Computed values

crystal	symmetry	functional	remark	total magnetic moment per atom [μ_B/atom]
ordered In0.5GaAl0.5BiSb	#25	r²SCAN	-	0.0
MgCrRhO4	#74	r²SCAN+U	-	0.0
PtGeSe	#29	HSE06	-	0.0
Mg2W3O8	P63mc	r²SCAN	-	0.0
LiYMgWN4	Pna21	r²SCAN	-	0.0
Pm3S4	#122	r²SCAN+rVV10	4f moments left out	0.0
MoTcAlB2	#63	r²SCAN	-	0.0
Zn2AlTaN4	#82	HSE06	-	0.0
Be3SiAs2Te2	#115	r²SCAN+rVV10	-	0.0
FeBe4Al	#216	LDA	-	0.0
CaRe4B4	P42/n	PBEsol	-	0.0
AlW2O6	#136	r²SCAN	-	0.0
Cs12Li5AuTa6O24	Cm	r²SCANh	-	0.0
Ba4Ru2O9	#194	r²SCAN	-	0.0
BeAlSiO3N	#11	r²SCAN	-	0.0
Ta2Ni4Pt	#12	r²SCAN	-	0.0
half-Heusler HfPdSn	-	r²SCAN	-	0.0
ZnGaSbTe	#160	r²SCAN+rVV10	-	0.0
Cu3In	#225	LDA	-	0.0
lithium titanium disulfide (LiTiS2)	#194	r²SCAN	-	0.0
Y2Zr6O15	Amm2	r²SCAN	-	0.0
AgCuIn2S4	R3m	r²SCAN	-	0.0
PbCu2O3	Pmmn	r²SCAN+U+rVV10	-	0.0
MgZn5N4	C2	HSE06	-	0.0
Ba8O7	#225	LDA	the magnetic order is undecided	0.1
irarsite (IrAsS)	#198	r²SCAN+rVV10	-	0.0
La2BiO2	Ibam	r²SCAN+rVV10	-	0.0
MgNiBe4	#216	r²SCAN	-	0.0
Ni4Bi3	#63	r²SCAN+rVV10	-	0.0
Be2SiO4	Pmn21	r²SCAN	-	0.0
MgHgCd	#107	r²SCAN+rVV10	-	0.0
SrSn2P2	#166	r²SCAN	-	0.0